We ran DFT (PBEsol) on Cu₃ZnMg₂Sr₂Si₄ (Cm) and found that its N(E) within ~0.4 eV of E_F is 0.375 states/eV per atom and its mixing enthalpy with respect to P-3m1 SrMgZn₂Si₂ and P-3m1 SrMgCu₂Si₂ is 2.208 meV per atom. When a neutral O vacancy (V_O) (site 2 of 3) in La₆NO₅ (C2/m) (36-site supercell) is calculated with HLE17, the N(E) within ~0.4 eV of E_F is 1.005 states/eV per atom.